Computed values

Within PBEsol+D3(BJ), a neutral interstitial O atom in BaHBr2 [P2/m] (32-atom simulation cell, with respect to the elemental phases) (remark: doubtful: it includes the strain energy of another functional's geometry) is found to have a ΔE_f of -3.1 eV. Ag substituting for Ti (site 2 of 3) in Ti3WAl2C2 [P3m1] (1 in every 12 substituted) was studied in optB86b-vdW (remark: doubtful: it includes the strain energy of another functional's geometry), where its substitution energy E_sub equals 3.9 eV. Within MACE-MPA-0 (machine-learned potential), a neutral Te-on-Cd antisite (site 3 of 4) in Cd2Zn2Se3Te [Pm] (32-atom simulation cell, with respect to the elemental phases) is found to have a ΔE_f of 2.4 eV. The (001) surface of Hf2CrN3 [Immm] (18.4 Å film) was studied in r2SCAN, where its ⟨d_NN⟩ equals 2.155 Å, its slab thickness between the outermost nuclei equals 17.10 Å and its shortest interatomic distance equals 2.031 Å. Within PBEsol, a neutral In vacancy (next to 4 P) in In5N2P2Sb [I-4m2] (30-atom cell) is found to have an electronic DOS in a window of about ±0.4 eV centered on the Fermi energy of 0.287 states/eV per atom. Within r2SCAN, CrSnO4 [I-4m2] is found to have a lattice parameter a of 3.795 Å, a cell parameter along the c axis of 10.07 Å, a density ρ of 5.375 g/cm^3, a ⟨d_NN⟩ of 1.941 Å and a shortest interatomic distance of 1.931 Å. Within PBEsol, the (110) surface of CdZnS2 [Pmn21] (6.8 Å film) is found to have a surface energy γ of 0.4 J/m^2. The (110) surface of IrNiO4 [I41md] (film thickness 8.8 Å) was studied in LDA, where its electronic DOS in a window of about ±0.2 eV centered on the Fermi energy equals 0.782 states/eV per atom and its max. atomic spin moment m_s equals 0.002 Bohr magnetons.